{"compound": "TaMo₂B₂", "space_group": "P4/mbm", "system": "biaxial ε∥ = +2.4%, (001) plane", "method": "PBEsol", "density of states within about 0.2 eV of the Fermi level [states/eV per atom]": 0.566, "energy relative to the unstrained cell [meV/atom]": 24.19, "mean in-plane stress, positive in tension [GPa]": 13.19}
{"compound": "WV₄", "space_group": "I4/m", "system": "biaxial ε∥ = +1%, (001) plane", "method": "PBEsol", "density of states within about 0.2 eV of the Fermi level [states/eV per atom]": 1.402, "energy relative to the unstrained cell [meV/atom]": 2.899, "mean in-plane stress, positive in tension [GPa]": 3.411}
{"compound": "TaSe₂ (tantalum(IV) selenide)", "space_group": "Fmm2", "system": "biaxial ε∥ = -2%, (010) plane", "method": "optB88-vdW", "density of states within about 0.2 eV of the Fermi level [states/eV per atom]": 0.836, "mean Fermi velocity [10⁵ m/s]": 2.520, "energy relative to the unstrained cell [meV/atom]": 12.14, "mean in-plane stress, positive in tension [GPa]": -4.320}
{"compound": "Ag₄Au₄Al", "space_group": "Cm", "system": "biaxial ε∥ = -2%, (001) plane", "method": "r2SCAN", "density of states within about 0.2 eV of the Fermi level [states/eV per atom]": 0.269, "energy relative to the unstrained cell [meV/atom]": 3.660, "mean in-plane stress, positive in tension [GPa]": -1.737}
{"compound": "InTa3Bi5", "space_group": "P6/mmm", "method": "HSE06", "remark": "doubtful", "density of states within about 0.2 eV of the Fermi level [states/eV per atom]": 0.422}
{"compound": "VCo₇", "space_group": "P6̄m2", "method": "PBEsol", "remark": "doubtful", "density of states within about 0.2 eV of the Fermi level [states/eV per atom]": 0.966, "spin polarisation near the Fermi level [%]": -44.08, "shear modulus (Hill average) [GPa]": 124.1, "Young's modulus (Hill average) [GPa]": 318.6, "elastic constant C11 [GPa]": 414.9, "elastic constant C12 [GPa]": 183.4}
{"compound": "CaAu4P2", "space_group": "R-3m", "method": "PBEsol", "density of states within about 0.2 eV of the Fermi level [states/eV per atom]": 0.199}
{"compound": "Ta₂Rh₂In", "space_group": "I4/mmm", "method": "mBEEF", "density of states within about 0.2 eV of the Fermi level [states/eV per atom]": 0.689}
{"compound": "RuNi₃", "space_group": "Pm3̄m", "method": "rSCAN", "density of states within about 0.2 eV of the Fermi level [states/eV per atom]": 1.684}
{"compound": "LuHgSn₂", "space_group": "P4/nmm", "system": "at the lattice parameters of LuGaSn₂", "method": "HSE06", "remark": "doubtful", "density of states within about 0.2 eV of the Fermi level [states/eV per atom]": 0.389}
{"compound": "CrCo₃", "space_group": "Pmmn", "method": "PBEsol", "remark": "doubtful", "density of states within about 0.2 eV of the Fermi level [states/eV per atom]": 0.948, "spin polarisation near the Fermi level [%]": -8.26, "shear modulus (Hill average) [GPa]": 150.7, "Young's modulus (Hill average) [GPa]": 379.8, "largest spin moment on one atom [μB]": 0.764, "Poisson's ratio (Hill average)": 0.260}
{"compound": "LaYCu2Ni2", "space_group": "P-3m1", "method": "OFR2", "density of states within about 0.2 eV of the Fermi level [states/eV per atom]": 0.679}